Simulation summary

AlMoFe in P-3m1, #164 / EAM (force field) (remark: not the ground state; doubtful: it relaxed to a cell whose proportions differ from the given one's by over 8%) / C44: 33.44 GPa / maximum zone-centre phonon frequency ω_max of the modelled cell: 320.6 cm^-1 / mixing energy relative to Fe2Al and Mo2Al in the P-3m1 structure: 10.79 meV/atom / Poisson's ratio (Voigt–Reuss–Hill average): 0.334 / aggregate compressional wave velocity V_P: 5.169 km s⁻¹ / polycrystalline transverse sound velocity: 2.580 km s⁻¹
TaV2TiC4 in R3m, #160 / PET-OMat-S (machine-learned potential) / C44: 201.7 GPa / Poisson's ratio (Voigt–Reuss–Hill average): 0.226 / aggregate compressional wave velocity V_P: 8.092 km s⁻¹ / polycrystalline transverse sound velocity: 4.818 km s⁻¹ / Debye temperature from elastic wave velocities: 740.2 K
SnInRu2 in P4/mmm, #123 / PET-OMAD-S (machine-learned potential) / C44: 84.37 GPa / Poisson's ratio (Voigt–Reuss–Hill average): 0.295 / aggregate compressional wave velocity V_P: 5.061 km s⁻¹ / polycrystalline transverse sound velocity: 2.728 km s⁻¹ / Debye temperature from elastic wave velocities: 358.5 K
ordered TaGe0.25Si1.75 in P4mm, #99 / MACE-MPA-0 (machine-learned potential) / C44: 127.3 GPa / Poisson's ratio (Voigt–Reuss–Hill average): 0.235 / aggregate compressional wave velocity V_P: 5.916 km s⁻¹ / polycrystalline transverse sound velocity: 3.481 km s⁻¹ / Debye temperature from elastic wave velocities: 467.9 K
AgRb4CsO2Te in P4/mmm, #123 / GAM / C44: 1.93 GPa / maximum zone-centre phonon frequency ω_max of the modelled cell: 450.3 cm^-1 / mixing energy relative to Cs5AgO2Te and Rb5AgO2Te in the P4/mmm structure: 2.446 meV/atom / Poisson's ratio (Voigt–Reuss–Hill average): 0.364 / aggregate compressional wave velocity V_P: 2.626 km s⁻¹ / polycrystalline transverse sound velocity: 1.215 km s⁻¹
NiHf4Si in I422, #97 / MACE-MPA-0 (machine-learned potential) / C44: 65.60 GPa / Poisson's ratio (Voigt–Reuss–Hill average): 0.319 / aggregate compressional wave velocity V_P: 4.236 km s⁻¹ / polycrystalline transverse sound velocity: 2.183 km s⁻¹ / Debye temperature from elastic wave velocities: 275.9 K
AuFeSr2O6 in R-3, #148 / MACE-MPA-0 (machine-learned potential) (remark: not the ground state) / C44: 39.98 GPa / Poisson's ratio (Voigt–Reuss–Hill average): 0.389 / aggregate compressional wave velocity V_P: 5.030 km s⁻¹ / polycrystalline transverse sound velocity: 2.146 km s⁻¹ / Debye temperature from elastic wave velocities: 307.1 K
Ga5CuZr in P4/mmm, #123 / PET-OMat-S (machine-learned potential) / C44: 32.76 GPa / Poisson's ratio (Voigt–Reuss–Hill average): 0.339 / aggregate compressional wave velocity V_P: 4.291 km s⁻¹ / polycrystalline transverse sound velocity: 2.116 km s⁻¹ / Debye temperature from elastic wave velocities: 273.8 K
SnGeSeTe in R3m / PET-OMat-S (machine-learned potential) / C44: 20.22 GPa / Poisson's ratio (Voigt–Reuss–Hill average): 0.260 / aggregate compressional wave velocity V_P: 2.963 km s⁻¹ / polycrystalline transverse sound velocity: 1.688 km s⁻¹ / Debye temperature from elastic wave velocities: 182.9 K
PdRuYSi2 in I-4m2, #119 / PET-OMat-S (machine-learned potential) / C44: 77.44 GPa / Poisson's ratio (Voigt–Reuss–Hill average): 0.267 / aggregate compressional wave velocity V_P: 5.967 km s⁻¹ / polycrystalline transverse sound velocity: 3.365 km s⁻¹ / Debye temperature from elastic wave velocities: 435.5 K
Rb3ClI2 in P-3m1, #164 / MACE-MPA-0 (machine-learned potential) / C44: 8.05 GPa / Poisson's ratio (Voigt–Reuss–Hill average): 0.285 / aggregate compressional wave velocity V_P: 2.379 km s⁻¹ / polycrystalline transverse sound velocity: 1.304 km s⁻¹ / Debye temperature from elastic wave velocities: 120.7 K
Zn3Pt2Ba in P6/mmm, #191 / PET-MAD-S 1.6 (machine-learned potential) / C44: 57.84 GPa / Poisson's ratio (Voigt–Reuss–Hill average): 0.304 / aggregate compressional wave velocity V_P: 3.769 km s⁻¹ / polycrystalline transverse sound velocity: 2.000 km s⁻¹ / Debye temperature from elastic wave velocities: 246.7 K
TlSiP in R3m / PBEsol / C44: 29.48 GPa / Poisson's ratio (Voigt–Reuss–Hill average): 0.271 / aggregate compressional wave velocity V_P: 4.274 km s⁻¹ / polycrystalline transverse sound velocity: 2.396 km s⁻¹ / Debye temperature from elastic wave velocities: 273.9 K
ordered In0.8Ga0.2As in I-4, #82 / PET-OMat-S (machine-learned potential) / C44: 35.60 GPa / Poisson's ratio (Voigt–Reuss–Hill average): 0.272 / Vickers hardness predicted by an empirical model: 4.087 GPa / aggregate compressional wave velocity V_P: 4.042 km s⁻¹ / polycrystalline transverse sound velocity: 2.263 km s⁻¹ / Debye temperature from elastic wave velocities: 245.8 K
ZnTiZr in I4mm, #107 / PET-OMat-S (machine-learned potential) / C44: 76.79 GPa / Poisson's ratio (Voigt–Reuss–Hill average): 0.296 / aggregate compressional wave velocity V_P: 5.072 km s⁻¹ / polycrystalline transverse sound velocity: 2.730 km s⁻¹ / Debye temperature from elastic wave velocities: 343.6 K
BeMgSi2As4 in I-4, #82 / PET-MAD-S 1.6 (machine-learned potential) / C44: 54.63 GPa / Poisson's ratio (Voigt–Reuss–Hill average): 0.248 / aggregate compressional wave velocity V_P: 5.661 km s⁻¹ / polycrystalline transverse sound velocity: 3.279 km s⁻¹ / Debye temperature from elastic wave velocities: 391.5 K